DFT results

At the DFT (r2SCAN) level, skutterudite BaRu4Sb12(2 1 1) (outermost layer Sb, subsurface Sb and Sb) shows a work function of 4.60 eV. At the DFT (r2SCAN) level, the (001) surface of La2RuRh3P4 in P-4m2 (ending in half a plane of La over Rh) shows a work function of 1.85 eV. According to DFT (r2SCAN), rhombohedral HfNb3O6(21-34) in R-3, No. 148 (outermost layer HfNb3O6, subsurface HfNb3O6) has a work function of 2.94 eV. According to DFT (r2SCAN), the (001) surface of Sc4Mg3Ga in P4/mmm (ending in Mg over Sc and Mg) has a work function of 3.40 eV. According to DFT (r2SCAN), orthorhombic Ca2Rh5B4(1 1 1) in Fmmm, No. 69 (outermost layer Ca, subsurface B) has a work function of 3.05 eV. At the DFT (r2SCAN) level, delta′-NbN(10-11) in P63/mmc, No. 194 (outermost layer Nb, subsurface N) shows a work function of 3.71 eV. In experiments on NbN (phase not stated), the work function is 3.92 eV. At the DFT (r2SCAN) level, hexagonal LaPt2B(10-10) in P6222, No. 180 (outermost layer half a plane of Pt, subsurface LaB) shows a work function of 3.54 eV. According to DFT (r2SCAN), orthorhombic MnCuAs(0 0 1) in Pnma, No. 62 (outermost layer Mn, subsurface As) has a work function of 3.67 eV. According to DFT (r2SCAN), orthorhombic TiMoN2(0 1 0) in Pmmn, No. 59 (outermost layer half a plane of N, subsurface TiMo) has a work function of 5.75 eV. At the DFT (r2SCAN) level, hexagonal Fe2Si(10-10) in P-62m, No. 189 (outermost layer Fe, subsurface Si, Fe and Fe2Si) shows a work function of 4.66 eV. According to DFT (r2SCAN), orthorhombic Sc4GeTe3(0 1 0) in Cmmm, No. 65 (outermost layer Sc2GeTe, subsurface Sc) has a work function of 3.61 eV. According to DFT (r2SCAN), orthorhombic Ti3SnC(0 1 0) in Cmcm, No. 63 (outermost layer Sn, subsurface 2 Ti) has a work function of 4.64 eV. According to DFT (r2SCAN), orthorhombic PrRe4Si2(0 1 0) in Cmmm, No. 65 (outermost layer Pr, subsurface Si) has a work function of 2.76 eV. At the DFT (r2SCAN) level, tetragonal YPt3B(1 0 1) in P4mm, No. 99 (outermost layer Pt, subsurface Pt and B) shows a work function of 4.63 eV. According to DFT (r2SCAN), the (110) surface of ScTiCu4 in P4/mmm (ending in ScTiCu4 over ScTiCu4) has a work function of 4.23 eV. According to DFT (r2SCAN), tetragonal Zr8Si(1 0 1) in I4/mmm, No. 139 (outermost layer half a plane of Zr2Si, subsurface 3 Zr) has a work function of 3.76 eV. According to DFT (r2SCAN), tetragonal MnFeCo2(1 0 0) in P4/mmm, No. 123 (outermost layer MnFe, subsurface 2 Co) has a work function of 3.68 eV. According to DFT (r2SCAN), cubic BaScO3(1 0 0) in Pm-3m, No. 221 (outermost layer ScO2, subsurface BaO) has a work function of 6.05 eV. According to DFT (r2SCAN), the (102) surface of AgCu2SbSe4 in I-42m (ending in 2 Se over AgCu2Sb) has a work function of 5.43 eV. According to DFT (r2SCAN), tetragonal CaLaCuAl7(1 0 0) in P4mm, No. 99 (outermost layer LaCuAl3, subsurface CaAl4) has a work function of 3.92 eV. At the DFT (r2SCAN) level, tetragonal Zr2NiPdCu2In2(0 0 1) in P-4m2, No. 115 (outermost layer ZrIn, subsurface NiCu) shows a work function of 4.09 eV. According to DFT (r2SCAN), tetragonal LaAl4(1 1 2) in I4/mmm, No. 139 (outermost layer Al, subsurface LaAl2) has a work function of 3.95 eV. According to DFT (r2SCAN), the (0001) surface of Sc3Ti5N8 in R-3m (ending in Sc3Ti over 4 N) has a work function of 4.46 eV. At the DFT (r2SCAN) level, hexagonal ScHfAu2Ga2(10-12) in P-6m2, No. 187 (outermost layer Au, subsurface Au and ScHf) shows a work function of 4.16 eV.